Simulation summary

Formula & Space group & System & Functional & Result \\
\hline
Fe1 Ge1 Mg1 & P4/nmm, No. 129 & double counting: fixed, bands: r2scan, kelvin: 600 & r2SCAN+DMFT at 600 K with a fixed double counting, paramagnetic & DMFT bandgap E$_g$ in the PM phase 0.0 eV; largest dynamically screened local magnetic moment along a single axis in the paramagnetic phase (DMFT) 0.58 μ_B; largest instantaneous local magnetic moment along one axis from DMFT 1.81 μ_B \\
GeW2O7 & Pnma & - & r2SCAN+U+rVV10 & volume 11.9 A^3/atom \\